| formula | symmetry | system | method | remark | result |
|---|---|---|---|---|---|
| Sc4Se3S | Cmmm | B substituting for Se (site 2 of 2), 1 in 12 | MACE-MPA-0 (machine-learned potential) | - | substitution energy E_sub 1.2 eV |
| Sr2Ag3In6 | P31m | neutral H_i center, 33-atom cell | DFT (r2SCAN) | - | maximum change in position of a host atom 0.123 Å |
| keatite (SiO2) | - | neutral V_O center (site 3 of 3), 36-atom cell, O-rich | hybrid DFT (HSE06) | - | E_f 5.6 eV |
| Mg4La2IrCu | Amm2 | neutral V_Mg center (next to 2 Cu, 1 Ir, 5 La and 4 Mg), 24-atom cell, from the pure elements | BLYP | doubtful: it includes the strain energy of another functional's geometry | E_f 1.3 eV |
| Pd3AuIn | Cmcm | (1 0 0) face, 6.9 Å film | hybrid DFT (HSE06) | - | E_vac − EF 4.8 eV |
| MnCo4Pd | P2/m | (1 1 0) face, 4.4 Å film | PBEsol+DMFT | - | largest screened d-shell local moment in the paramagnetic phase 4.006 μB; maximum instantaneous local moment of a d shell 4.088 μB |
| BaGa2Se4 | Cccm | S_Se center (site 1 of 2), 1 in 16 | DFT-PBEsol | - | substitution energy E_sub -0.2 eV |
| MgTiIrGa | F-43m | - | hybrid DFT (HSE06) | - | theoretical bandgap energy 1.6 eV |
| double perovskite Sr2ScSbO6 | P21/c | - | hybrid DFT (HSE06) | - | shortest nearest-neighbor distance 1.977 Å |
| TiAgCuAl | P4mm | - | DFT-PBEsol | - | formation enthalpy -0.2 eV atom⁻¹ |
| K2HgSeTe | P21/m | (0 1 0) face, 9.1 Å film | DFT (r2SCAN) | - | valence band maximum below the vacuum level 4.8 eV |
| NbWIr2 | Pmmm | neutral Ir-on-W antisite, 32-atom cell | r²SCAN+SOC | - | mean density of states in a window of roughly ±0.4 eV centred on EF 0.650 states/eV per atom |
| Zr3Mn2Au | P4/mmm | (1 1 0) face, 8.9 Å film | DFT-PBEsol | - | magnetic moment 0.3 μB/atom |
| Cd4MnS4Se | I-4 | P_S center, 25% P | DFT (r2SCAN) | - | total spin magnetic moment of the cell 4 μB; highest spin moment of any atom 3.918 μB |
| CeNi9Si2 | I41/amd | Pt_Ni center (12-fold site), 1 in 18 | rMS-RPBEl | doubtful: it includes the strain energy of another functional's geometry | substitution energy E_sub -0.7 eV |
| Sc2Ag3 | I4/mmm | neutral N_i center, 25-atom cell | hybrid DFT (HSE06) | - | mean density of states in a window of roughly ±0.4 eV centred on EF 0.451 states/eV per atom |
| Ni3Ag6Sb2 | C2/m | - | DFT-PBEsol | - | D_calc 10.10 g/cc; average nearest-neighbor distance 2.702 Å; unit-cell parameter a 8.589 Å; b-axis lattice constant 4.018 Å; lattice parameter c 10.67 Å; angle between the a and c axes of the conventional cell 107.7 deg |
| FrNaH2 | P4/nmm | - | r²SCAN+SOC | - | effective mass of electrons 0.44 m₀ |
| MgCo4Sn6 | I-42m | (0 0 1) face, 14.0 Å film | N12 | doubtful: it includes the strain energy of another functional's geometry | surface energy 1.3 J m-2 |
| Ca2Ir3Si | R-3m | neutral H_i center, 24-atom cell, from the pure elements | optB86b-vdW | doubtful: it includes the strain energy of another functional's geometry | E_f 0.0 eV |
| Zn3Se2Te | Cc | (0 1 0) face, 12.3 Å film | hybrid DFT (HSE06) | - | theoretical smallest valence-to-conduction band gap at the same k-point 2.559 eV |
| ZrTiSe4 | P2/m | substitutional vanadium on the zirconium site, 1 in 4 | PET-OMat-S (machine-learned potential) | doubtful: it includes the strain energy of another functional's geometry | substitution energy E_sub 2.1 eV |
| BaPdSi | P213 | (0 0 1) face, 6.6 Å film | DFT (r2SCAN) | - | theoretical bandgap energy 0.0 eV |
| Ba2La2CoTe2O12 | R-3 | neutral Co_La center, 38-atom cell | HISS | doubtful | theoretical largest energy gap near the Fermi level 1.092 eV |